- Ga1 Ni6 Zn5 [P2/m]: DFT (r2SCAN) compression modulus 172 GPa
- Mg1 O2 V1 [Fd-3m]: r2SCAN+U compression modulus 176 GPa
- Br4 C6 Na1 O2 [P21/c]: r2SCAN+rVV10 compression modulus 18 GPa
- Cr1 Mn1 Ta1 [Imma]: DFT (r2SCAN) compression modulus 188 GPa
- RhAu2Zn4 [I4/mmm]: DFT (r2SCAN) compression modulus 120 GPa
- C11H17NO2 [P21]: r2SCAN+rVV10 compression modulus 16 GPa
- La1 Rh2 Sb1 [R-3m]: DFT (r2SCAN) compression modulus 96 GPa
- F7 Pt1 Y1 [P21/c]: DFT (r2SCAN) compression modulus 57 GPa
- Fe2 Rb1 Te3 [Cmcm]: r2SCAN+rVV10 compression modulus 20 GPa
- In3 Ni2 [P-3m1]: DFT (r2SCAN) compression modulus 110 GPa
- Er1 O6 Ru1 Sr2 [P21/c]: DFT (r2SCAN) compression modulus 155 GPa
- Cu1 Ga5 Ir6 [Cmmm]: DFT (r2SCAN) compression modulus 250 GPa
- Mn1 Mo1 Nb1 O6 [P42nm]: r2SCAN+U compression modulus 177 GPa
- AgCu3Cr4O12 [Im-3]: r2SCAN+U compression modulus 226 GPa
- Hf1 In1 Pd1 Pt1 [F-43m]: DFT (r2SCAN) compression modulus 174 GPa
- (N2H6)(BF4)2 [P-1]: r2SCAN+rVV10 compression modulus 34 GPa
- Zr3NiIr2Ga2Al [Amm2]: DFT (r2SCAN) compression modulus 169 GPa
- As6 La5 Y1 [C2/m]: r2SCAN+rVV10 compression modulus 73 GPa
- Al2 Pd8 Te1 [C2/m]: DFT (r2SCAN) compression modulus 133 GPa
- Sc2 Si4 W3 [Pnma]: DFT (r2SCAN) compression modulus 193 GPa
- B1 barium sulphide: r2SCAN+rVV10 compression modulus 47 GPa; vs experimental value: bulk modulus = 55.6 GPa
- Fe4 Ge2 Yb1 [P42/mnm]: DFT (r2SCAN) compression modulus 112 GPa
- Dy6 Mn23 [Fm-3m]: DFT (r2SCAN) compression modulus 68 GPa
- ZrOsSi [Pnma]: DFT (r2SCAN) compression modulus 215 GPa
- Au1 Ni1 Pd1 Sc1 [I-4m2]: DFT (r2SCAN) compression modulus 154 GPa
- Bi3IrS6 [P21/m]: r2SCAN+rVV10 compression modulus 41 GPa
- Al2 Fe3 Mn1 [Cmmm]: DFT (r2SCAN) compression modulus 130 GPa
- Cr2 Pd3 Pt3 [Pmmm]: DFT (r2SCAN) compression modulus 198 GPa
- Ru3Ga2Ge [Cmmm]: DFT (r2SCAN) compression modulus 228 GPa
- Heusler Pd2HfAl [Fm-3m]: DFT (r2SCAN) compression modulus 169 GPa
- La2Mg3Zn3Ge3 [P-62m]: DFT (r2SCAN) compression modulus 72 GPa
- Cr1 Rh2 Sn1 [I4/mmm]: DFT (r2SCAN) compression modulus 188 GPa